monoclinic TaW2HfSi4 (space group Pm, monoclinic) / rVV10 / density of states within about 0.4 eV of the Fermi level: 0.492 states/eV per atom